With ωB97M-V//ωB97X-D3(BJ), we obtain for the removal of SiCl₃ from gaseous Zn(SiCl₃)Cl to leave ZnCl (remark: not checked against measurements) a bond cleavage energy at 0 K of 3.11 eV. Calculations on an O atom (bonded to 3 In; 2.71 Å from the defect) at interstitial H (charge -1; as a hydroxyl; nearest metals In at 2.7 Å, In at 2.7 Å, In at 2.8 Å, In at 3.0 Å and In at 3.1 Å) in In₂O₃ in the amorphous state with HSE06 on r²SCAN geometries (remark: such values missed their lab check; a learned potential made the glass; it may ionize in a larger cell; metals trap two of the electrons, and in HSE06 such forms are almost never as stable as charge +1) yield a nuclear quadrupole coupling constant C_Q of ¹⁷O of 4.74 MHz.